DFT results

compound & case & theory & remark & initial-state Ga 1s binding-energy shift (relative to its element's mean in the defect-free film) [eV] & initial-state Ga 1s binding-energy shift (relative to the same atom without the defect) [eV] \\
\hline
a-InGaZnO4 & Ga atom (bonded to 4 O; 3.73 Å from the defect) at an O vacancy (charge 0; the missing O was bonded to 3 In and 1 Zn; nearest metals In at 1.7 Å, Zn at 1.7 Å, In at 2.3 Å, In at 2.6 Å and Ga at 3.6 Å) & r2SCAN meta-GGA & not checked against measurements; a learned potential made the glass; with the core hole its sign may differ & -0.11 & -0.05 \\